compound	space group	functional	result
francium molybdenum oxide (FrMo3O8)	P-3m1, trigonal	PBEsol, harmonic	lowest Γ-point optical phonon frequency (PBEsol, negative if imaginary) 37 cm⁻¹; highest Γ-point phonon frequency without LO-TO splitting (PBEsol) 925 cm⁻¹; PBEsol-calculated frequency of the lowest-lying cell-doubling phonon (negative for an unstable mode) 29 cm⁻¹; PBEsol minimum phonon frequency ω_min (negative if imaginary, otherwise set to 0) 0 cm⁻¹; maximum phonon frequency (PBEsol) 925 cm⁻¹; centroid of the PBEsol phonon density of states 338 cm⁻¹
gadolinium hafnate (Gd2Hf2O7)	Fd-3m, cubic	r²SCAN	theoretical density 8.90 g/cm^3; decomposition energy (negative if stable) -1 meV atom⁻¹; E_coh per atom 7.49 eV/atom
ScAl2CON	R-3m, rhombohedral	HSE	theoretical direct gap Eg^dir 1.92 eV
V4Co2Ni3Si3	C2	r²SCAN	modulus of elasticity 340 GPa
SrNi2Ga3 intermetallic	P6/mmm, hexagonal	r²SCAN	theoretical density 6.85 g/cm^3; decomposition energy (negative if stable) 111 meV atom⁻¹; E_coh per atom 3.66 eV/atom; DOS at EF 0.68 per eV per atom
Li6BeSiH4	I4/mmm	HSE	HSE06 band gap 0.00 eV
cesium copper oxide (Cs2CuO3)	C2/c, monoclinic	r²SCAN	maximum local magnetic moment 0.93 Bohr magnetons; spontaneous magnetization 0.24 T
FrPdF3	R-3m	HSE	maximum local magnetic moment 1.44 Bohr magnetons; spontaneous magnetization 0.12 T